crystal	space group	case	functional	remark	result	experimental value
InW3Te3	P6_3/m	-	r²SCAN	-	net magnetization 0.00 Bohr magnetons per atom	-
Cu3Ta4O12	Immm	-	HSE06	-	atomic volume 11.4 Å^3/atom	-
RbZnP	P63/mmc	-	r²SCAN+rVV10	-	shear modulus of elasticity 30 GPa; elastic modulus 72 GPa	-
CaHf2ZrN4	P2/m	-	r²SCAN	-	compression modulus 228 GPa	-
Ac2Ti2O7	Fd-3m	-	r²SCAN+U	-	compression modulus 178 GPa	-
IrZn16Ge8Si8As31	P1	-	r²SCANh	-	calculated Eg (with SOC) 1.31 eV; D_calc 5.19 g cm⁻³; energy above the lowest-energy combination of other phases 39 meV atom⁻¹	-
LuSc2WRu4	Fd-3m	-	r²SCAN	-	formation enthalpy -0.50 eV atom⁻¹	-
RhCuAl2	Fm-3m	-	r²SCAN	-	compression modulus 174 GPa	-
PrNiGe3	I4mm	(110)-oriented surface, spin-paired calculation	LDA	-	surface energy γ 1.23 J m-2	-
β-Sr2SiO4	P2_1/c	-	r²SCAN+rVV10	-	atomic volume 13.8 Å^3/atom	-
IrPd11Au4Sn10Sb6	P-3m1	(10-10)-oriented surface	the study of adsorption in HSE06 (starting from r²SCAN's structures)	on one of two sides that nearly tie	HSE06 ΔE_ads(S) -0.10 eV; HSE06 adsorption energy of H relative to that of S -0.21 eV	-
Pb2Y15In15O48	P1	(100)-oriented surface	r²SCAN	-	surface energy γ 1.31 J m-2	-
K4(HNO3)3(NO3)4	P1	-	derived from HSE06, and from the study of self-trapping (r²SCAN+rVV10, with the carrier's self-interaction removed), with any spin-orbit correction	-	calculated Eg (incl. any SOC shift) − STH level depth 2.66 eV	-
TiSi9C10	P-4m2	-	r²SCAN+rVV10	-	shear modulus of elasticity 147 GPa; elastic modulus 360 GPa	-
NiAlCrO4	Imma	-	r²SCAN+U	-	energetic preference for ferromagnetism over the lowest-lying alternative ordering -46 meV per magnetic atom	-
Li2PrBO4	I-42m	-	r²SCAN	-	compression modulus 157 GPa	-
Sc4Hf3O12	R3	-	HSE06	-	calculated direct gap Eg^dir 6.08 eV; calculated Eg (with SOC) 6.00 eV	-
Al2SnO4	Ama2	-	r²SCANh	-	atomic volume 14.0 Å^3/atom	-
In2AlSb3	Cmc2_1	-	r²SCAN+rVV10	-	net magnetization 0.00 Bohr magnetons per atom	-
BaZn3O4	P2_1/m	(100)-oriented surface	band alignment in G0W0 (on r²SCAN's bands)	-	E_vac − E_VBM (G0W0, lowest-energy surface) 4.44 eV; E_vac − E_CBM (G_0W_0) 0.67 eV	-
ZnO	P4_2/mnm	-	r²SCAN	-	net magnetization 0.00 Bohr magnetons per atom	ZnO (P63mc): saturation moment per atom = 0.0045 μB (298 K, defect-induced magnetism, 480 nm thick film, maximum versus thickness; bulk is diamagnetic, SQUID magnetometry)
Rb5Ti4O6F9	C2/m	-	derived from HSE06, and from the study of self-trapping (r²SCAN, with the carrier's self-interaction removed), with any spin-orbit correction	-	calculated energy gap, corrected for any spin-orbit coupling, minus the depth of the self-trapped electron state below the CBM 2.29 eV	-
Cs2CuPdCl5	P4/mmm	-	r²SCAN	-	D_calc 4.12 g cm⁻³; energy above the lowest-energy combination of other phases 29 meV atom⁻¹; crystal binding energy relative to isolated atoms 3.16 eV atom⁻¹	-
TiMo5HTe8	P3_1	-	r²SCAN	-	shear modulus of elasticity 18 GPa; elastic modulus 47 GPa	-